crystal  case  method  remark  core-level Zn 2p binding-energy shift (relative to its element's mean in the defect-free film) [eV]
low-density amorphous InGaZnO<sub>4</sub> (4.75 g/cm³)  Zn atom (neighbours O at 1.85, 1.90 and 1.94 Å; nearest metal Ga at 2.99 Å; 2.65 Å from the defect) at interstitial H (charge +1; as a hydroxyl; nearest metals Ga at 2.4 Å, Zn at 2.5 Å, Zn at 2.7 Å, Zn at 2.7 Å and Zn at 3.2 Å)  LAK ΔSCF on r2SCAN geometries  not checked against measurements; a learned potential made the glass; without the cell's charged background, about 0.2 eV higher per unit of positive charge  0.90